Computed values

When a Zn atom (bonded to 4 O; 3.94 Å from the defect) at interstitial H (charge -1; as a hydroxyl; nearest metals Ga at 2.4 Å, Zn at 2.6 Å, In at 2.6 Å, Ga at 3.0 Å and Ga at 3.1 Å) in amorphous InGaZnO4 of low density (4.75 g/cm³) is calculated with r²SCAN (remark: not checked against measurements; a learned potential made the glass; metals trap two of the electrons, and in HSE06 such forms are almost never as stable as charge +1; includes a lasting rearrangement of the glass; without the cell's charged background, about 0.2 eV higher per unit of positive charge; with the core hole its sign may differ), the initial-state chemical shift of the Zn 1s binding energy from its mean in the defect-free film is 0.02 eV and the initial-state contribution to the Zn 1s binding energy shift, referenced to the same atom with no defect present is -0.18 eV.